compound  space group  system  theory  remark  ionization potential [eV]
YFBr$_{2}$  P6$_{3}$/mmc, No. 194  sheet, layer number N = 1  HSE12s  -  8.51
Pb4SSeTe2  Cm  (010) surface, 11.0 Å film  PBEsol  -  4.64
YNbIr$_{2}$Sb$_{2}$(1 1 0) surface  Pmn2$_{1}$, No. 31  8.0 Å thick  LDA  -  3.72
InSbSTe$_{2}$  Pm, No. 6  sheet, layer number N = 1  rVV10  doubtful  5.60